Simulation summary

Q: What does DFT (PBEsol) give for In4C2SSe (space group I-4)?
A: The hole effective mass (harmonic mean over directions) is 0.131 m₀, the G_H is 36.62 GPa, the VRH-averaged elastic modulus E is 95.91 GPa, the elastic stiffness c11 is 117.7 GPa and the elastic stiffness c12 is 67.11 GPa.

Q: What does revTPSS give for Mg2Y3 (space group P4/mmm) (remark: doubtful)?
A: The refractive index at 193 nm is 0.712.

Task: estimate the DFT (PBEsol) result for ZrCo6Ge4Si2 (space group P-6m2) ((0001) plane strained biaxially by +2%).
Answer: average volume per atom 12.8 Å^3/atom

Q: What does PET-OMAD-S (machine-learned potential) give for KMgBiI6 (space group P312) ((0001) plane strained biaxially by +1%)?
A: The average volume per atom is 42.9 Å^3/atom.

Task: estimate the hybrid DFT (HSE06) result for LaRh2Si2 (space group I4/mmm).
Answer: formation energy -1.27 eV atom⁻¹

Q: What does DFT (r2SCAN) give for CaAuGa6 (space group P4/mmm) (P = 10 GPa)?
A: The unit cell dimension a is 4.131 angstrom, the unit cell dimension c is 8.159 angstrom, the mass per unit volume is 7.818 g/cm³, the ⟨d_NN⟩ is 2.547 angstrom, the d_min(Ca–first shell) is 3.148 angstrom and the longest Ca–X distance (X = first-shell neighbor) is 3.296 angstrom.

Q: What does optPBE-vdW give for RbZnInCl6 (space group P312)?
A: The θ_D from elastic constants is 173.8 K.

Task: estimate the optB88-vdW result for dimanganese nitride (space group Pbcn) (AFM stacking of FM (100) layers) (remark: doubtful: it includes the strain energy of another functional's geometry).
Answer: energy difference ΔE with respect to the ferromagnetically initialised state 73.20 meV per Mn atom

Q: What does DFT (r2SCAN) give for Mo3CrAl2C2 (space group P3m1) (remark: doubtful: two programs disagree under PBEsol)?
A: The 589 nm reflectivity is 40.84 % and the extinction coefficient κ (λ = 589 nm) is 2.093.

Q: What does DFT (PBEsol) give for AcAgTeO6 (space group P312)?
A: The formation energy is -1.52 eV atom⁻¹.

Q: What does HSE06+D3 give for C12H10Cl2HgN2O4 (space group P-1) (P = 0.5 GPa)?
A: The calculated minimum direct band gap is 3.424 eV.

In the lab, RbBrCl2 (phase not stated) shows a formation enthalpy of -116.2 kcal/mol, or -1.26 eV/atom (298 K).
Task: estimate the DFT (r2SCAN) result for RbBrCl2 (space group R-3m).
Answer: formation energy -1.25 eV atom⁻¹

Task: estimate the WC result for Fe2Ga (space group P-3m1).
Answer: D(E) averaged from about 0.2 eV below to about 0.2 eV above E_F 0.533 states/eV per atom, average Fermi velocity 4.803 10⁵ m/s, spin polarisation of the electronic states near the Fermi level -27.87 % and highest spin magnetic moment among all atomic sites 2.299 μB

Task: estimate the DFT (PBEsol) result for Ta3Cr7FeAl (space group P3m1).
Answer: calculated bandgap energy 0.00 eV

Q: What does DFT (PBEsol) give for LaPt2Zn2 (space group P4/mmm) (remark: without LO-TO splitting)?
A: The highest Γ-point phonon frequency is 236 cm^-1.

Task: estimate the DFT (PBEsol) result for strontium nitride (space group C2/m) (uniaxial [100] strain of +1.5%).
Answer: m_e* 0.23 m₀